Simulation summary

| Formula | Symmetry | Case | Functional | Remark | Result |
|---|---|---|---|---|---|
| cubic Sr₆SnPbNF | F-43m | - | HSE | - | volume 28.7 Å³ per atom |
| tetragonal ScAu₂Sb | I4/mmm | - | rev-vdW-DF2 | - | density of states within about 0.2 eV of the Fermi level 0.403 states/eV per atom; mean Fermi velocity 7.279 10⁵ m/s |
| rhombohedral NaFeS₃ | R-3 | (0001)-plane biaxial strain: +2% | WC | without LO-TO splitting | top optical phonon 405 cm⁻¹ |
| MgZn2S3 | Cmc21 | - | DSH | - | calculated band gap 4.58 eV |
| hexagonal Sc₇Ti | P-6m2 | - | PBEsol+DMFT | - | calculated band gap 0.00 eV |
| Mg2GeO4 | Imma | on the lattice of Mg2SiO4 | HSE | - | lowest optical phonon at the zone centre (negative if imaginary) 164.0 cm⁻¹ |
| tetragonal BaCu₂Si₂N | I4/mmm | - | vdW-DF3-opt2 | - | volume 16.5 Å³ per atom |
| monoclinic Gd₄O₄SeS | C2/m | - | RS-DDH | - | largest spin moment on one atom 6.929 μB |
| rhombohedral BiSbAs₂ | R3m | uniaxial strain ∥ [1-100]: +1% | r²SCAN+D3(BJ) | - | mean transverse strain -0.325 % |
| rhombohedral BeZn₃TeS₃ | R3m | - | PET-MAD-S 1.6 (machine-learned potential) | - | lowest optical phonon at the zone centre (negative if imaginary) 82.67 cm⁻¹ |
| rhombohedral GaAlAsN | R3m | - | HSE | - | density of states within about 0.2 eV of the Fermi level 0.061 states/eV per atom |
| rhombohedral CuHfO₃ | R3c | - | rev-vdW-DF2 | doubtful: it includes the strain energy of another functional's geometry | energy of formation -2.42 eV per atom |
| laitakarite (Bi₄Se₃) | R-3m | (0001)-plane biaxial strain: +1% | r²SCAN+D3(BJ) | - | calculated band gap 0.00 eV |
| CrB-type NbB | Cmcm | +1.6% biaxial strain in the (001) plane | r²SCAN | - | lowest optical phonon at the zone centre (negative if imaginary) 210.0 cm⁻¹ |
| cubic Ca₃GeO₅ | P-43m | - | DD-PBE0 | - | calculated band gap 5.22 eV |
| tetragonal Tl₂SCl₄IBr | I4mm | - | GGA-PBEsol | - | hole mass (harmonic mean over directions) 0.665 m_e |
| monoclinic LaPdGa | C2/m | - | r²SCAN | - | volume 22.1 Å³ per atom |
| Cd2Sn2AsP2Sb | C2 | - | PET-OMat-S (machine-learned potential) | - | lowest optical phonon at the zone centre (negative if imaginary) 45.66 cm⁻¹ |
| ScRhTe | F-43m | +2.25% biaxial strain in the (001) plane | HSE | - | volume 20.9 Å³ per atom |
| monoclinic ordered YTa₀.₅Nb₀.₅Se₄ | C2 | - | GGA-PBEsol | without LO-TO splitting | top optical phonon 273 cm⁻¹ |
| Ti2PdB2 | Cmmm | - | r²SCAN | - | lowest optical phonon at the zone centre (negative if imaginary) 173.4 cm⁻¹ |
| cubic NbMnRuIr | F-43m | - | r²SCAN | without LO-TO splitting | top optical phonon 235 cm⁻¹ |
| cubic NaK₃TiS₄ | P-43m | - | LAK | doubtful | hole mass (harmonic mean over directions) 5.503 m_e |
| orthorhombic NaIn₂I₃ | Immm | - | PBE0+SOC | - | calculated smallest direct gap 2.998 eV |